Simulation summary

evGW0@PBEsol gives Ag1 B1 Ge1 O4 (space group I4̄) a theoretical band gap of 4.3 eV.

HSE gives CsRbLi2Se2 (space group P4mm) a theoretical band gap of 3.2 eV.

DD-r2SCANH gives Li3 Se2 Ta1 Te2 (space group Cmm2) (uniaxial [010] strain of +1.5%, laterally clamped) a theoretical band gap of 3.8 eV.

BEEF-vdW predicts that Ni3Al2Si (space group P4/mmm) has a formation energy of -0.6 eV/atom.

BEEF-vdW predicts that Cs2PbCl2At2 (space group I4/mmm) (at 1.5 GPa) has a volume of 44 Å³/atom.

GGA-PBEsol gives Cl4 O2 Rb2 Ru1 (space group I4/mmm) a volume of 25 Å³/atom.

r²SCAN gives rock-salt SrO (space group Fm-3m) (+2.4% shear strain between [001] and [110]) a lowest optical phonon at the zone centre (negative if imaginary) of 215.6 cm⁻¹.

MACE-MPA-0 (machine-learned potential) predicts that B2 Ba1 Ir2 (space group Fddd) has a shear modulus (Hill average) of 58.28 GPa, a Young's modulus (Hill average) of 154.9 GPa, a Poisson's ratio (Hill average) of 0.329, a longitudinal speed of sound in a polycrystal of 4.572 km/s, a transverse speed of sound in a polycrystal of 2.308 km/s and an elastic Debye temperature of 302.6 K.